DFT results

compound	symmetry	system	functional	remark	result
elementary step OSiO* + * → SiO* + O* on Rh(211)	-	-	harmonic transition-state theory on rev-vdW-DF2	this method missed its lab check on barriers	log10 k<sub>fwd</sub> (s⁻¹) at 200 °C -1.7; log10 k<sub>fwd</sub> (s⁻¹) at 300 °C 0.9; log10 k<sub>fwd</sub> (s⁻¹) at 400 °C 2.7; log10 of the backward rate constant in site⁻¹ s⁻¹ at 300 °C and unit coverages 2.9
amorphous GaZnO_x (Ga/Zn = 1/1)	-	O atom (neighbours Ga at 1.89 Å (which has 4 O), Ga at 1.90 Å (5 O), Ga at 1.99 Å (4 O); 3.97 Å from the defect) at an O vacancy holding one H (charge +1; as H on metal; the missing O was bonded to 2 Ga and 1 Zn; nearest metals Zn at 1.9 Å, Ga at 2.1 Å, Ga at 2.2 Å, Ga at 3.2 Å and Zn at 3.2 Å)	r²SCAN	not checked against measurements; a learned potential made the glass; without the cell's charged background, about 0.2 eV higher per unit of positive charge; with the core hole its sign may differ	initial-state contribution to the O 1s binding energy shift from the average over O atoms in the defect-free film 0.28 eV; initial-state O 1s core-level shift (CLS) from the same atom's binding energy in the pristine structure 1.03 eV
gas-phase reaction Sn(OtBu)2 → Sn(OtBu) + OtBu	-	-	PBE0-D3(BJ)	-	Sn-O bond length to the leaving ligand in the reactant 1.991 angstrom; total Mayer-Wiberg bond order to the leaving ligand 0.81; relaxed force constant of the breaking bond 266 N/m; Bader charge of the leaving ligand in the reactant -0.66 e; vertical electronic dissociation energy (unrelaxed fragments) 353 kJ mol⁻¹
C at the [1-210](20-21) STGB in hcp Ru (tilt axis [1-210], boundary plane (20-21))	-	Γ = 1/0.72 atoms/nm²	RPBE	only its sign in r2SCAN was checked against measurements	change in ideal work of separation per segregant atom, Rice-Wang thermodynamic model, segregant remaining at its as-fractured site (negative if embrittling) 0.00 eV
bare Si(100) in the p(2×2) buckled-dimer reconstruction	-	C atom (in C2H6N; bonded to 3 H and N; one of 2 alike) of the adsorbed product of the step HfCp(NMe2)3 → Hf(C5H5)(NMe2)2* + NMe2*, θ = 0.85 nm⁻²	HSE06 ΔSCF on r2SCAN+rVV10 geometries	not checked against measurements; the product may have lower forms	ΔBE(C 1s) vs. C bonded to 3 H and 1 N in HfCp(NMe2)3(g) -0.34 eV
OH-covered amorphous SiO<sub>2</sub> (4.1 nm⁻²)	-	etch step (*O)2SiF(OH) + HF(g) + HF(g) → (*O)SiF2(OH) + *OH + HF(g) (HF breaking the Si-O back bond, with a second HF as the proton's relay), Si site with initial d(Si–F) = 1.59 Å and d(Si–O) = 1.59, 1.61, 1.63 Å, 1.45 nm² supercell	rev-vdW-DF2//r2SCAN+rVV10	not checked against measurements; one patch of a glass that a learned potential made; one site of one small amorphous model; the reference surface relaxed to a lower form; the surface is metastable, as it has a lower form	total co-adsorption energy of the two molecules in the initial state, negative for binding -1.08 eV; net reaction energy including product desorption, relative to the separated reactants -0.21 eV; ΔE (separated reactants → separated products, best site) -0.68 eV; energy change from the separated reactants to the products as adsorbed, desorption not included -0.87 eV
amorphous In-Ga-Zn oxide (In:Ga:Zn = 2:3:1)	-	O atom (bonded to 1 In and 2 Ga; 3.71 Å from the defect) at an O vacancy (charge 0; the missing O was bonded to 1 In and 2 Ga; nearest metals In at 1.4 Å, Ga at 2.0 Å, Ga at 2.5 Å, Zn at 3.5 Å and Ga at 3.5 Å)	r²SCAN	such values missed their lab check; a learned potential made the glass	oxygen-17 quadrupolar coupling C_Q 3.58 MHz; EFG asymmetry parameter η 0.44
F-terminated m-HfO<sub>2</sub>(-111) (18.3 F nm⁻²)	-	ligand transfer F* + In(CH3)3 → CH3* + InF(CH3)2, which hands CH3 to a top Hf atom (originally bonded to 5 F and 3 O), in-plane supercell area: 1.31 nm2	transition-state theory on r2SCAN+rVV10	this method missed its lab check on barriers; a barrierless path may exist; a lower path may exist; the products lie above the transition state; the starting site has a lower form; the surface is metastable, as it has a lower form	log10 of the rate per vacant site in s⁻¹ for barrier crossing from the gas phase, 1 Torr and 150 °C 0.4; log10 of the rate per vacant site in s⁻¹ for barrier crossing from the gas phase, 1 Torr and 250 °C 0.2; log10 of the rate per vacant site in s⁻¹ for barrier crossing from the gas phase, 1 Torr and 350 °C 0.1; log10 k (k in s⁻¹) at 150 °C, starting from the adsorbed state 5.3; log10 k (k in s⁻¹) at 250 °C, starting from the adsorbed state 6.4; log10 k (k in s⁻¹) at 350 °C, starting from the adsorbed state 7.2
Pd substituting for W in free-standing monolayer 2H-WSe<sub>2</sub>	-	-	r2SCAN+rVV10 + spin-orbit coupling	its spin or shape changed in this method; such values missed their lab check	trap level E<sub>t</sub> − E<sub>v</sub> (+/0) -0.05 eV; trap depth E<sub>c</sub> − E<sub>t</sub> (+/0) 1.46 eV; position of the +1/0 defect transition level relative to E<sub>vac</sub> -5.14 eV; trap level E<sub>t</sub> − E<sub>v</sub> (0/−) 0.94 eV; trap depth E<sub>c</sub> − E<sub>t</sub> (0/−) 0.47 eV; position of the 0/-1 defect transition level relative to E<sub>vac</sub> -4.14 eV
gas-phase silylation SiHCl3 + SiHCl3 → SiHCl2SiCl3 + HCl	-	-	ωB97M-V//ωB97X-D3(BJ)	not checked against measurements	298 K reaction enthalpy 102.9 kJ mol⁻¹; Gibbs free energy of reaction at 100 °C and 1 bar 107.0 kJ mol⁻¹; Gibbs free energy of reaction at 200 °C and 1 bar 109.0 kJ mol⁻¹; Gibbs free energy of reaction at 300 °C and 1 bar 111.1 kJ mol⁻¹; Gibbs free energy of reaction at 400 °C and 1 bar 113.2 kJ mol⁻¹
elementary step C<sub>2</sub>H<sub>5</sub>* + * → CH<sub>3</sub>CH* + H* on Pt(111)	-	-	harmonic transition-state theory on optB88-vdW//rev-vdW-DF2	the same calculation in rev-vdW-DF2 missed its lab check on barriers	log10 k<sub>fwd</sub> (s⁻¹) at 200 °C 4.9; log10 k<sub>fwd</sub> (s⁻¹) at 300 °C 6.2; log10 k<sub>fwd</sub> (s⁻¹) at 400 °C 7.2; log10 of the backward rate constant in site⁻¹ s⁻¹ at 300 °C and unit coverages 6.6
intermediate in the aqueous cleavage of the Ge-Ge bond of Ge(GeH3)(OH)2-GeH3 (a cluster model of germanium) by two HF	-	3 further explicit waters, etchant at 1 mol/L, its parts already together, associative path; at this point: adduct	ωB97M-V/SMD//B3LYP-D4	-	Wiberg index of the scissile Ge–Ge bond to the leaving group 0.93; q<sub>IAO</sub>(central Ge) 0.96 e; IAO charge q(Ge) of the leaving atom 0.26 e; new-bond Ge–F Wiberg index 0.40
VO(OH)⁺ → O⁺ + V(OH) in the gas phase	-	-	ωB97M-V//ωB97X-D3(BJ)	not checked against measurements	dissociation energy at 0 K 11.94 eV
freestanding (100)-oriented ZrO<sub>2</sub> thin film 6 cation layers thick, cut from the ferroelectric orthorhombic Pca2_1 phase	-	pristine surfaces, 2×1 in-plane supercell, bulk polarization along c	r2SCAN+rVV10	the same calculation in HSE06 missed its lab check; the k-mesh can miss a band edge	mean bulk-based ionization potential (IP) of the top and bottom surfaces 7.78 eV
monoclinic As2Se3	P21/c	B on Se's site, on the 4e site with 2 As neighbours at a mean 2.41 Å, in the growth that favours it most, with chemical potentials relative to the elements of -0.24 eV for B and -0.23 eV for Se	r2SCAN+rVV10 with HSE06 band edges	a lower state may be missing; not checked against measurements	ΔE<sub>f</sub>(q = +1) with the Fermi energy at the VBM 1.16 eV; ΔE<sub>f</sub>(q = 0) with the Fermi energy at the VBM 2.13 eV; ΔE<sub>f</sub>(q = -1) with the Fermi energy at the VBM 2.76 eV; ΔE<sub>f</sub>(q = -3) with the Fermi energy at the VBM 7.48 eV; ΔH<sub>f</sub> (E<sub>F</sub> = E<sub>VBM</sub> + E<sub>g</sub>/2) 1.76 eV
TiSi	Pnma	carbon at an interstitial site (C<sub>i</sub>)	GGA-PBEsol	not checked against measurements	formation energy relative to the most stable C site in the extreme Ti-rich limit, where a native defect has zero formation energy 1.75 eV; formation energy relative to the most stable C site in the extreme Si-rich limit, where a native defect has zero formation energy 0.00 eV; formation energy relative to the most stable C site, at the midpoint of the chemical potential range 0.08 eV
elementary step *TaBr → *Ta + *Br on the Si-terminated (10-12) surface of TaSi<sub>2</sub>	-	-	rev-vdW-DF2	this method missed its lab check	reaction barrier measured from the adsorbed reactant 1.41 eV
CO<sub>2</sub> adsorbed on a clean amorphous InGaZnO<sub>4</sub> surface	-	molecular adsorbate, areal density 0.86 nm⁻²	r2SCAN+rVV10	one small patch, and a learned potential made the glass; a bond of the surface opens	shortest adsorbate–surface O–Zn distance 2.00 angstrom; shortest adsorbate–surface O–Ga distance 1.85 angstrom; shortest adsorbate–surface C–O distance 1.30 angstrom; largest adsorption-induced change in C-O bond length 0.151 angstrom
bixbyite In<sub>2</sub>O<sub>3</sub>	-	carbon replacing indium (C<sub>In</sub>), off-center C at the In(C2) site, vacancy-interstitial-like geometry, charge state +1, defect density 1e20 cm⁻³, electron-phonon scattering not included	PBEsol (partly with r2SCAN force constants) + T-matrix and Boltzmann transport	the same calculation in r2SCAN missed its lab check on dopants that give free carriers; the defect's scattering is probably a little low; rough, as an atom is too loosely held to be harmonic	lattice thermal conductivity κ<sub>L</sub> at 300 K for a boundary mean free path of 20 nm 2.83 W m⁻¹ K⁻¹; lattice thermal conductivity κ<sub>L</sub> at 300 K for a boundary mean free path of 100 nm 4.15 W m⁻¹ K⁻¹; lattice thermal conductivity κ<sub>L</sub> at 300 K for a boundary mean free path of 1000 nm 6.53 W m⁻¹ K⁻¹
LaOsSi<sub>3</sub>	I4mm	cell and coordinates from the r²SCAN meta-GGA	PBEsol + Boltzmann transport with a constant mean free path	not checked against measurements	transverse orbital magnetoresistance Δρ/ρ at Bλ = 100 T nm (averaged over three axes) 0.62 %; transverse orbital magnetoresistance Δρ/ρ at Bλ = 1000 T nm (averaged over three axes) 25 %; orbital Δρ/ρ (B ∥ I, three-axis average, Bℓ = 100 T nm) 0.20 %; orbital Δρ/ρ (B ∥ I, three-axis average, Bℓ = 1000 T nm) 6.8 %
gas-phase dissociative ionization e⁻ + GaCl3(py) → GaCl2(py)⁺ + Cl + 2 e⁻	-	py: pyridine	PBE0-D3(BJ)//ωB97X-D3(BJ)	not checked against measurements	thermodynamic threshold energy at 0 K 10.48 eV
polar orthorhombic (Pca21) ZrO2 with La on 6.25% of the cation sites and compensating vacancies on 1.56% of the O sites, with the dopants filling adjacent cation planes in turn, normal to the polar phase's b axis	-	stress-free, Zr30La2O63 cell, single domain, axis 1 the long one and 3 along the polarization as counted from fluorite	r²SCAN	not checked against measurements	second-order elastic constant C44 81 GPa; second-order elastic constant C55 70 GPa; second-order elastic constant C66 102 GPa
tetragonal (P42/nmc) ZrO2 with Ge on 6.25% of the cation sites	-	clamped to the polar phase's (001) plane at 0% biaxial strain, in its own lowest orientation, one quasi-random Zr30Ge2O64 cell	HSE06 on r2SCAN+rVV10 geometries	not checked against measurements	highest occupied state relative to that of the polar Pca2_1 film (anion alignment) -0.14 eV; conduction band minimum relative to that of the polar Pca21 film (aligned at the anions) 0.34 eV
H<sub>2</sub>O on N-terminated ε-TaN(10-11)	-	-	detailed balance with unit sticking on optB88-vdW//rev-vdW-DF2	the same calculation in rev-vdW-DF2 missed its lab check on binding energies	log10 of the desorption rate constant in s⁻¹ at 200 °C 2.6; log10 of the desorption rate constant in s⁻¹ at 300 °C 4.8; log10 of the desorption rate constant in s⁻¹ at 400 °C 6.4